Simulation summary

* monoclinic Pb₄Cd₂TeSe₅ (C2): r2SCAN+SOC (remark: doubtful: it includes the strain energy of another functional's geometry) formation energy from the elements -0.55 eV/atom
* trigonal Mg₃Cd₂HgS₆ (P3m1), Ga atom occupying a Hg lattice site, site fraction 1/4: DFT (r2SCAN) (remark: doubtful: the moment doesn't fit the electron count, so bands are partly filled on this k-mesh) total magnetic moment per cell 0.556 Bohr magnetons, largest local spin magnetic moment μ_spin 0.039 Bohr magnetons
* Co₂PtNi₂, thin film exposing the (101̄1) face, about 9 Å thick, orientation given in the ordered crystal's axes, with palladium in place of the outermost cobalt: DFT (PBEsol) average distance from each atom to its closest neighbor 2.428 Å, thickness t measured between outermost atomic centres 8.316 Å, shortest interatomic distance between a substituted site and the remainder of the film 2.525 Å
* BaSrBiCl (Cm): LAK computed E_gap 1.05 eV
* orthorhombic YPd₃Au₄ (Immm), (100) slab, 7.9 Å thick film: PET-OMat-S (machine-learned potential) γ_surf 1.17 J m⁻²
* body-centered tetragonal indium, substitutional Bi, site fraction 1/32: DFT (r2SCAN) average nearest-neighbor distance at the 12-coordinate dopant site 3.396 Å, change in cell volume per atom 0.842 %
* orthorhombic V₃GaC (Cmcm), B atom occupying a C lattice site, site fraction 1/6: r2SCAN+SOC ΔE_sub 0.93 eV
* Ir3Rh (I4/mmm), (100) surface, 7.6 Å film: DFT (r2SCAN) γ_surf 3.11 J m⁻²
* Hf₂Pt₂S₃Se₅, ultrathin sheet: hybrid DFT (HSE06) (remark: doubtful) ionization potential 6.11 eV
* tetragonal Mg₂Ir₅B₂Ge (P4/mbm): hybrid DFT (HSE06) DOS near E_F (about ±0.4 eV) 0.110 states/eV per atom
* tetragonal Fe₅GaAl₂ (I4/mmm), neutral Al vacancy, supercell size: 32 atoms: hybrid DFT (HSE06) DOS near E_F (about ±0.4 eV) 0.309 states/eV per atom, spin polarisation in the vicinity of the Fermi level -28.73 %, total magnetic moment per cell 50.88 Bohr magnetons, largest local spin magnetic moment μ_spin 2.936 Bohr magnetons
* monoclinic lithium hydrogen selenide (LiHSe) (Cc), S atom occupying a Se lattice site, site fraction 1/24: hybrid DFT (HSE06) a 5.853 Å, length of lattice vector b 5.861 Å, unit-cell edge length c 6.383 Å, average distance from the dopant site to its nearest neighbor 1.345 Å, change in cell volume per atom -0.617 %
* Cu2InMnSe4 (I-42m): hybrid DFT (HSE06) largest local spin magnetic moment μ_spin 4.387 Bohr magnetons
* tetragonal Ta₂CrB₂ (P4/mbm), Ga atom occupying a B lattice site, site fraction 1/12: hybrid DFT (HSE06) DOS near E_F (about ±0.4 eV) 0.192 states/eV per atom
* trigonal Pd₂In₃ (P3̄m1), As atom occupying an In lattice site (6-fold site), site fraction 1/18: SevenNet-0 (machine-learned potential) ΔE_sub 0.58 eV
* rhombohedral InSnBr₃ (R3̄): MACE-MPA-0 (machine-learned potential) formation energy from the elements -0.90 eV/atom
* tetragonal K₂HgSiTe₄ (I4̄2m), Al atom occupying a Hg lattice site, site fraction 1/4: hybrid DFT (HSE06) computed largest eigenvalue gap in the neighborhood of the Fermi level 1.310 eV, computed highest occupied to lowest unoccupied eigenvalue gap 0.000 eV
* orthorhombic potassium cyanide (Pmmn), (001) slab, 15.8 Å thick film: DFT (LDA) CBM depth below vacuum 2.26 eV
* WRu2Ir (Cmcm): r2SCAN+SOC formation energy from the elements -0.24 eV/atom
* triclinic Y₆Si₂AsTe₃ (P1̄), neutral Te vacancy (site 2 of 2), supercell size: 36 atoms: HSE12s DOS near E_F (about ±0.4 eV) 0.260 states/eV per atom
* monoclinic Zr₂VCo₂Cu (C2/m): PET-OMat-S (machine-learned potential) K_0 148 GPa
* Au4In (C2/m), neutral Kr interstitial, 30-atom cell: mBEEF DOS near E_F (about ±0.4 eV) 0.254 states/eV per atom
* monoclinic AgAl₄ (C2/m), Si atom occupying an Al lattice site, site fraction 1/24: DFT (LDA) DOS near E_F (about ±0.4 eV) 0.362 states/eV per atom
* V6IrNi (Pm-3), Co substituting for Ni, 1 in 4: DFT (r2SCAN) ΔE_sub 0.02 eV